| Compound | Symmetry | System | Theory | Remark | Result |
|---|---|---|---|---|---|
| periclase (MgO) | - | hafnium substituting for magnesium, total spin moment of 1 μB in the +1 charge state and 2 μB in the 0 charge state | HISS | such values missed their lab check | vertical optical ionization energy, electron to the conduction band, initial charge state 0 2.01 eV; Eem^vert (h⁺ capture, initial q = 0) 5.80 eV |
| rutile TiO2 | - | ruthenium substituting for titanium, total spin moment of 1 μB in the +3 charge state and 2 μB in the +2 charge state | DD-r²SCAN | depends on the cell's size; the host also self-traps holes; such values missed their lab check | vertical photoionization energy for hole emission from charge state +3 1.19 eV |
| monoclinic ZrO2 | P21/c | Tc on Zr's site, net spin 2 μB at charge -1 and 1 μB at charge -2 | DD-r²SCAN | the spin is unsure; such values missed their lab check | vertical optical ionization energy, electron to the conduction band, initial charge state -2 1.68 eV |
| wurtzite AlN | P63mc | Co on Al's site, net spin 3 μB at charge -1 and 2 μB at charge -2 | HSE | such energies were too low in their lab check | vertical optical ionization energy, electron to the conduction band, initial charge state -2 0.74 eV; Eem^vert (h⁺ capture, initial q = -2) 4.85 eV |
| monoclinic HfO2 | P21/c | Si on Hf's site next to a vacancy of O, on the O site with 3 Hf neighbours at a mean 2.08 Å, net spin 0 μB at charge 0 and 1 μB at charge -1 | r²SCAN | such energies were too low in their lab check | vertical optical ionization energy, electron to the conduction band, initial charge state -1 1.99 eV |
| zircon-type ZrSiO4 | - | fluorine substituting for oxygen, total spin moment of 0 μB in the +1 charge state and 1 μB in the 0 charge state | HSE | one charge is never the lowest (negative U); such energies were too low in their lab check | vertical optical ionization energy, electron to the conduction band, initial charge state 0 1.68 eV; Eem^vert (h⁺ capture, initial q = 0) 4.78 eV |
| wurtzite GaN | - | indium substituting for gallium complexed with iron substituting for gallium, M_tot = 5 μ_B at q = 0, M_tot = 4 μ_B at q = -1, metastable state at q = -1 | HSE | such energies were too low in their lab check | vertical optical ionization energy, electron to the conduction band, initial charge state -1 1.02 eV; Eem^vert (h⁺ capture, initial q = -1) 2.20 eV |
| zinc-blende GaAs | F-43m | Zn on Ga's site next to a vacancy of As, net spin 0 μB at charge 0 and 1 μB at charge -1, in a metastable form at charge 0 | r²SCAN | one charge is never the lowest (negative U); such energies were too low in their lab check | vertical optical ionization energy, electron to the conduction band, initial charge state -1 0.49 eV; Eem^vert (h⁺ capture, initial q = -1) 0.47 eV |
| 3C-SiC | F-43m | gold substituting for silicon, total spin moment of 2 μB in the -1 charge state and 1 μB in the -2 charge state | HISS | the spin is unsure; such values missed their lab check | vertical optical ionization energy, electron to the conduction band, initial charge state -2 0.55 eV; Eem^vert (h⁺ capture, initial q = -2) 2.20 eV |
| Ga1 In1 O4 Zn1 | P2/m | nitrogen substituting for oxygen complexed with magnesium substituting for zinc, cation-ordered structure, O site coordinated by 2 Ga + 2 Zn (mean distance 2.03 Å), total magnetic moment 1 μB for q = 0 and 0 μB for q = -1 | r²SCAN | the pair isn't bound at some charges; such energies were too low in their lab check | vertical optical ionization energy, electron to the conduction band, initial charge state -1 1.55 eV; Eem^vert (h⁺ capture, initial q = -1) 0.25 eV |
| β-Ga2O3 | - | oxygen-site vacancy complexed with calcium substituting for gallium, with the O site 3-coordinated by Ga (⟨d⟩ = 1.91 Å) and the Ga site 6-coordinated by O (⟨d⟩ = 2.00 Å), net spin moment 1 μ_B at q = +2, 0 μ_B at q = +1, q = +2 metastable | HISS | the host also self-traps holes; such values missed their lab check | vertical photoionization energy for hole emission from charge state +2 2.36 eV |
| bromellite (BeO) | - | oxygen-site vacancy, total spin moment of 1 μB in the -1 charge state and 0 μB in the -2 charge state | HISS | one charge is never the lowest (negative U); such values missed their lab check | vertical optical ionization energy, electron to the conduction band, initial charge state -2 3.78 eV; Eem^vert (h⁺ capture, initial q = -2) 7.06 eV |
| ordered Hf0.5Zr0.5O2 | Pc | hydrogen at an interstitial site complexed with scandium substituting for hafnium, total spin moment of 0 μB in the 0 charge state and 1 μB in the -1 charge state | HSE | one charge is never the lowest (negative U); such energies were too low in their lab check | vertical optical ionization energy, electron to the conduction band, initial charge state -1 1.33 eV |
| alpha-quartz SiO2 | P3221 | P on Si's site next to interstitial H, net spin 1 μB at charge -1 and 0 μB at charge -2, in a metastable form at charge -2 | HSE | one charge is never the lowest (negative U); a lower electronic state was found; the pair isn't bound at some charges; such energies were too low in their lab check | vertical optical ionization energy, electron to the conduction band, initial charge state -2 2.87 eV; Eem^vert (h⁺ capture, initial q = -2) 4.95 eV |